Calculated properties

When W<sub>2</sub>Nb [P-3m1] is calculated with r2SCAN+SOC, the volume is 16.5 Å³ per atom.